DFT results

## GaZn2Ge in R3m
r2SCAN results
ab-plane ρ × λ: 9.640 10⁻¹⁶ Ω m²
ρ$_0$ × λ (∥ c): 5.479 10⁻¹⁶ Ω m²

## HfPdZn$_4$ in P6/mmm, #191
PBEsol results
ab-plane ρ × λ: 18.30 10⁻¹⁶ Ω m²
ρ$_0$ × λ (∥ c): 13.09 10⁻¹⁶ Ω m²
Poisson's ratio (Hill): 0.306
longitudinal acoustic velocity (polycrystalline average): 4.583 km s⁻¹
transverse elastic wave velocity in the polycrystal: 2.425 km s⁻¹
Debye temperature (elastic): 327.8 K

## Zn2Si in P-3m1
r2SCAN results
ab-plane ρ × λ: 5.846 10⁻¹⁶ Ω m²

## CN$_2$Nb$_2$Zr in I4mm, #107
PBEsol results
ab-plane ρ × λ: 5.583 10⁻¹⁶ Ω m²
ρ$_0$ × λ (∥ c): 62.76 10⁻¹⁶ Ω m²
Poisson's ratio (Hill): 0.264
longitudinal acoustic velocity (polycrystalline average): 8.036 km s⁻¹
transverse elastic wave velocity in the polycrystal: 4.548 km s⁻¹
Debye temperature (elastic): 673.6 K

## Ni$_2$P$_2$Ti in I4/mmm, #139
PBEsol results
ab-plane ρ × λ: 17.98 10⁻¹⁶ Ω m²
ρ$_0$ × λ (∥ c): 21.14 10⁻¹⁶ Ω m²
Poisson's ratio (Hill): 0.392
longitudinal acoustic velocity (polycrystalline average): 6.387 km s⁻¹
transverse elastic wave velocity in the polycrystal: 2.690 km s⁻¹
Debye temperature (elastic): 395.7 K

## BaSrCa2Cu in P4/mmm
PBEsol results
ab-plane ρ × λ: 26.80 10⁻¹⁶ Ω m²
ρ$_0$ × λ (∥ c): 26.20 10⁻¹⁶ Ω m²
Poisson's ratio (Hill): 0.270
longitudinal acoustic velocity (polycrystalline average): 3.327 km s⁻¹
transverse elastic wave velocity in the polycrystal: 1.869 km s⁻¹
Debye temperature (elastic): 181.0 K

## Cu$_2$RuTa in I4/mmm, #139
r2SCAN results
ab-plane ρ × λ: 10.48 10⁻¹⁶ Ω m²
ρ$_0$ × λ (∥ c): 25.65 10⁻¹⁶ Ω m²

## Cu$_3$Pt$_2$Sr in P6/mmm, #191
PBEsol results
ab-plane ρ × λ: 14.91 10⁻¹⁶ Ω m²
ρ$_0$ × λ (∥ c): 11.64 10⁻¹⁶ Ω m²
Poisson's ratio (Hill): 0.315
longitudinal acoustic velocity (polycrystalline average): 4.235 km s⁻¹
transverse elastic wave velocity in the polycrystal: 2.200 km s⁻¹
Debye temperature (elastic): 287.6 K

## RuPt in P-6m2
LAK results
ab-plane ρ × λ: 5.698 10⁻¹⁶ Ω m²
ρ$_0$ × λ (∥ c): 5.515 10⁻¹⁶ Ω m²

## Cu$_3$Zn in I4/mmm, #139
r2SCAN results
ab-plane ρ × λ: 6.701 10⁻¹⁶ Ω m²
ρ$_0$ × λ (∥ c): 6.545 10⁻¹⁶ Ω m²

## Ag$_2$SrZr in P4/mmm, #123
r2SCAN results
ab-plane ρ × λ: 10.24 10⁻¹⁶ Ω m²
ρ$_0$ × λ (∥ c): 42.38 10⁻¹⁶ Ω m²

## CaCu$_2$Hf in P4/mmm, #123
r2SCAN results
ab-plane ρ × λ: 10.30 10⁻¹⁶ Ω m²
ρ$_0$ × λ (∥ c): 33.11 10⁻¹⁶ Ω m²

## scandium monoselenide in P-6m2, #187
r2SCAN results
ab-plane ρ × λ: 9.537 10⁻¹⁶ Ω m²
ρ$_0$ × λ (∥ c): 13.32 10⁻¹⁶ Ω m²
energy relative to the P63/mmc phase: 123.8 meV per atom

## HfTiPdCu in P4mm
r2SCAN results
ab-plane ρ × λ: 12.36 10⁻¹⁶ Ω m²
ρ$_0$ × λ (∥ c): 14.55 10⁻¹⁶ Ω m²

## MgPt2In in P4/mmm
PBEsol results
ab-plane ρ × λ: 17.02 10⁻¹⁶ Ω m²
ρ$_0$ × λ (∥ c): 7.390 10⁻¹⁶ Ω m²
Poisson's ratio (Hill): 0.324
longitudinal acoustic velocity (polycrystalline average): 4.226 km s⁻¹
transverse elastic wave velocity in the polycrystal: 2.157 km s⁻¹
Debye temperature (elastic): 283.9 K

## La$_2$SbSe in P4/mmm, #123
r2SCAN results
ab-plane ρ × λ: 22.84 10⁻¹⁶ Ω m²
ρ$_0$ × λ (∥ c): 21.62 10⁻¹⁶ Ω m²

## B$_2$CCaPt$_2$ in I4/mmm, #139
PBEsol results
ab-plane ρ × λ: 26.16 10⁻¹⁶ Ω m²
ρ$_0$ × λ (∥ c): 27.24 10⁻¹⁶ Ω m²
Poisson's ratio (Hill): 0.331
longitudinal acoustic velocity (polycrystalline average): 5.395 km s⁻¹
transverse elastic wave velocity in the polycrystal: 2.710 km s⁻¹
Debye temperature (elastic): 387.4 K

## HfTi$_3$ in P4/mmm, #123
r2SCAN results
ab-plane ρ × λ: 6.340 10⁻¹⁶ Ω m²
ρ$_0$ × λ (∥ c): 6.375 10⁻¹⁶ Ω m²

## Ba$_2$Zn in I4/mmm, #139
PBEsol results
ab-plane ρ × λ: 13.82 10⁻¹⁶ Ω m²
ρ$_0$ × λ (∥ c): 22.97 10⁻¹⁶ Ω m²

## MgSiZr in P-6m2, #187
r2SCAN results
ab-plane ρ × λ: 39.10 10⁻¹⁶ Ω m²
ρ$_0$ × λ (∥ c): 21.24 10⁻¹⁶ Ω m²

## AlCaSi in I4$_1$md, #109
PBEsol results
ab-plane ρ × λ: 18.07 10⁻¹⁶ Ω m²
ρ$_0$ × λ (∥ c): 20.11 10⁻¹⁶ Ω m²
Poisson's ratio (Hill): 0.221
longitudinal acoustic velocity (polycrystalline average): 7.077 km s⁻¹
transverse elastic wave velocity in the polycrystal: 4.237 km s⁻¹
Debye temperature (elastic): 501.9 K

## BaAlCu2 in R3m, on the lattice of BaMgCu2
r2SCAN results
ab-plane ρ × λ: 10.86 10⁻¹⁶ Ω m²
ρ$_0$ × λ (∥ c): 43.33 10⁻¹⁶ Ω m²

## NbPt2Al in P4/mmm
r²SCAN+rVV10 results
ab-plane ρ × λ: 8.012 10⁻¹⁶ Ω m²
ρ$_0$ × λ (∥ c): 13.29 10⁻¹⁶ Ω m²

## Ag$_2$AuZn in I4/mmm, #139
r2SCAN results
ab-plane ρ × λ: 9.209 10⁻¹⁶ Ω m²
ρ$_0$ × λ (∥ c): 8.566 10⁻¹⁶ Ω m²